Computed values

Crystal; System; Method; Remark; Result
low-cristobalite SiO₂(101) (single-silanol coverage: 4.9 nm⁻²); band of the symmetric C-H stretch of CH3 bonded to Ga (2 modes per cell) at the reacting site after the step O-H* + GaMe3 → O-GaMe2* + CH4, slab model with a cell area of 1.6 nm²; r2SCAN+rVV10; "not checked against measurements; the product may have lower forms"; infrared intensity per cell for polarization perpendicular to the surface 3.2 km/mol
Si(110) covered with hydrogen except at the reacting site; band of the antisymmetric Ge-H stretch of GeH3 bonded to Ge (one mode per cell) at the reacting site before the step GeH3* → GeH* + H2(g) (at two bonded surface atoms (Ge-GeH3 and Ge-H)), slab model with a cell area of 1.3 nm²; PBEsol; "not checked against measurements; rough, from few k-points"; in-plane infrared intensity I_x + I_y per cell 170 km/mol